[r²SCAN] N at the Σ13 symmetric tilt grain boundary of bcc Mo with boundary plane (510) and tilt axis [001], areal solute density 1/0.76 nm⁻² (remark: only its sign was checked against measurements): change in ideal work of separation per segregant atom, Rice-Wang thermodynamic model, segregant at its most favourable site on either fracture surface (negative if embrittling) = -1.04 eV, change in work of separation per unit area (solute at its most stable site on either fracture surface) = -0.22 J/m²
[GGA-PBEsol] interstitial F atom at the (131) twin interface of TiSi2 (C54), solute coverage of one atom per 0.73 nm², a < b < c setting (remark: not checked against measurements): solute-induced change in the work of separation per solute atom in the Rice-Wang model, solute staying where cleavage leaves it (negative = embrittling) = -2.69 eV
[GGA-PBEsol] carbon at the Σ9 (221)[1-10] symmetric tilt grain boundary in fcc copper, areal solute density 1/0.77 nm⁻² (remark: only its sign in r2SCAN was checked against measurements): change in ideal work of separation per segregant atom, Rice-Wang thermodynamic model, segregant at its most favourable site on either fracture surface (negative if embrittling) = 0.29 eV
[GGA-PBEsol] Ru segregant at the Ti-terminated Cu(111)/TiN(111) coincidence interface, one solute per 0.66 nm² of interface, lattice-matched at 4:3 surface cells with a 30° twist, mismatch strain of -2.4% and -2.4% taken up by TiN (remark: the same calculation in r2SCAN missed its lab check; an idealized interface, with no sites tried inside the TiN; the conductor would break within itself first): Rice-Wang embrittlement energy per solute atom, signed negative for embrittlers and positive for cohesion enhancers, solute ending up on the Cu fracture surface = 1.07 eV
[RPBE] interstitial H at the (211) twin boundary in θ-CuAl2, areal solute density 1/0.74 nm⁻² (remark: not checked against measurements): solute-induced change in the work of separation per solute atom in the Rice-Wang model, solute staying where cleavage leaves it (negative = embrittling) = -0.30 eV
[r²SCAN] hcp-Ru STGB (11-21)[1-100] with Sn solute, areal solute density 1/0.84 nm⁻² (remark: only its sign was checked against measurements; the host has moments that may be an artifact): solute-induced change in the work of separation per solute atom in the Rice-Wang model, solute staying where cleavage leaves it (negative = embrittling) = -2.57 eV, areal change in separation energy caused by the solute, with no solute rearrangement to other sites on the fracture surface = -0.49 J/m²
[r²SCAN] interstitial oxygen at the (112)/[1-10] symmetric tilt boundary in WSi2 (C11b structure), areal solute density 1/0.82 nm⁻² (remark: not checked against measurements): change in ideal work of separation per segregant atom, Rice-Wang thermodynamic model, segregant at its most favourable site on either fracture surface (negative if embrittling) = -2.95 eV, change in work of separation per unit area (solute at its most stable site on either fracture surface) = -0.58 J/m², free-surface segregation energy ΔE_seg^FS in WSi2, relative to the solute on an interstitial bulk site, for the most stable site on either fracture surface (negative = segregation favored) = -4.97 eV